DFT results

Se_Si at the a-Ni₀.₅₀Si₀.₅₀/Si contact (plane 1, site 1, 4 Si neighbours, sample 3) was studied in HSE06 (VASP, unrelaxed), where its segregation energy E_seg from the bulk equals -1.65 eV and its electron Schottky barrier shift ΔφBn equals -1.006 eV.
Si diffusion via the O–Si⁴⁺–O path around site 12 in a-SiO₂ model A (∠Si–O–Si = 123°, 154°) was studied in PET-MAD (a learned potential), where its hop reaction energy (EFS − EIS) equals 1.46 eV.
O* on the Tc monolayer of Tc/Ir/W(110) with -3% applied strain was studied in r2SCAN (our DFT code, free layers: 2, k points: 12, layers: 4), where its adsorption energy ΔE_O at θ = 1/4 ML equals -6.32 eV.
the insertion of Al(CH₃) into the FH₂Si–Cl bond was studied in CCSD(T) at the basis limit, where its energy of the insertion transition state relative to the free reactants equals 20.56 kJ/mol and its energy of reaction equals -162.22 kJ/mol.
O_ads on Rh(111) (O₂ dose 4.6 L, dosing temperature 450 K) was studied in kinetic Monte Carlo on BEEF-vdW (VASP), where its O coverage equals 0.35 ML.
O adsorbed on monolayer Pd on Ru/Ir(111) was studied in the mean of r2SCAN and BEEF-vdW, where its adsorption energy ΔE_O at θ = 1/4 ML equals -0.85 eV, its differential adsorption energy of oxygen on going from 1/4 to 1/2 monolayer equals -0.17 eV, its E_ads(O) from 1/2 to 1 ML equals 1.02 eV, its work function change at 1/4 ML equals 1.1 eV, its perpendicular O–substrate stretch at θ = 1/4 ML equals 443 cm^-1 and its energy to exchange the top two layers with adsorbed oxygen equals -0.12 eV per atom.
the Cu Σ5(310) GB with C inserted into cavity 2 was studied in PET-MAD (a learned potential), where its mean segregation energy ΔE_seg per point defect equals -0.6 eV and its excess free volume equals 0.432 angstrom.
Within r2SCAN (our DFT code, on VASP's structure), P for Si in plane 3 (site 1, with 4 Si as neighbours) at a contact of amorphous Ti0.50(Si,Ge)0.50 on Si0.5Ge0.5, sample 23 is found to have a segregation energy E_seg from the bulk of -0.64 eV and an electron Schottky barrier shift ΔφBn of -0.640 eV.